DFT results

DFT-PBEsol run on CaAgSb (calcium silver antimonide) [P-6m2, hexagonal] finished: formation energy per atom = -0.7 eV per atom
AM05 run on Mo3Ru3AgAl intermetallic [Pmm2, orthorhombic] (remark: doubtful: it includes the strain energy of another functional's geometry) finished: formation energy per atom = 0.2 eV per atom
DFT-r2SCAN run on Ba2GaSnAs (barium gallium tin arsenide) [P2_1/m, monoclinic] finished: formation energy per atom = -0.9 eV per atom
SG4 run on As10Te3 [R-3m, rhombohedral] (remark: doubtful: it includes the strain energy of another functional's geometry) finished: formation energy per atom = 0.0 eV per atom
BLYP run on WCo intermetallic [Pmma, orthorhombic] finished: formation energy per atom = 0.0 eV per atom
MACE-MPA-0 (machine-learned potential) run on HfZr3SnO10 (hafnium zirconium tin oxide) [R3m, rhombohedral] finished: formation energy per atom = -3.1 eV per atom
DFT-PBEsol run on NbVB2 [P-1] finished: formation energy per atom = -0.8 eV per atom
MACE-MPA-0 (machine-learned potential) run on HfMn2Cu3 intermetallic [P4/mmm, tetragonal] finished: formation energy per atom = 0.1 eV per atom
MACE-MPA-0 (machine-learned potential) run on Re4Fe2PdNi3 [P4mm] finished: formation energy per atom = 0.2 eV per atom
rev-vdW-DF2 run on Bi4P4Se8TeS3 [Pm, monoclinic] finished: formation energy per atom = -0.1 eV per atom
MACE-MPA-0 (machine-learned potential) run on Hf5Ga2Si3 (hafnium gallium silicide) [R-3m, rhombohedral] finished: formation energy per atom = -0.4 eV per atom
SevenNet-l3i5 (machine-learned potential) run on NiPt2PdSi4 (nickel platinum palladium silicide) [Pm, monoclinic] finished: formation energy per atom = -0.6 eV per atom
DFT-HSE06 run on Sn3SiC4 [P-6m2, hexagonal] (remark: doubtful: it includes the strain energy of another functional's geometry) finished: formation energy per atom = 1.3 eV per atom
DFT-r2SCAN run on NiO2F [C2221] finished: formation energy per atom = -0.8 eV per atom
DFT-HSE06 run on VNi [P4/nmm] (remark: doubtful: it includes the strain energy of another functional's geometry) finished: formation energy per atom = -0.1 eV per atom
MACE-MPA-0 (machine-learned potential) run on marcasite-type ruthenium dinitride finished: formation energy per atom = 0.3 eV per atom
PBEsol+D3 run on CsNa2Au3Sb2 (cesium sodium gold antimonide) [R-3m, rhombohedral] finished: formation energy per atom = -0.3 eV per atom
BEEF-vdW run on PdAgZnAl [P-43m] (remark: doubtful: it includes the strain energy of another functional's geometry) finished: formation energy per atom = -0.3 eV per atom
DFT-PBEsol run on Rb2TlAlCl6 [P4/mmm] finished: formation energy per atom = -1.4 eV per atom
DFT-PBEsol run on Ba4GeTeIBr [Imma], Imma order with 100% unlike pairs finished: formation energy per atom = -1.5 eV per atom
DFT-PBEsol run on Ni8AgAu intermetallic [P2/m, monoclinic] finished: formation energy per atom = 0.2 eV per atom
DFT-r2SCAN run on Li3NpO4 [Fmmm] finished: formation energy per atom = -2.7 eV per atom
MS-B86bl run on kesterite-type Cu2ZnGeTe4 (remark: doubtful: it includes the strain energy of another functional's geometry) finished: formation energy per atom = -0.2 eV per atom
vdW-DF-cx run on CaZn7O8 (calcium zinc oxide) [P3m1, trigonal] (remark: doubtful: it includes the strain energy of another functional's geometry) finished: formation energy per atom = -1.8 eV per atom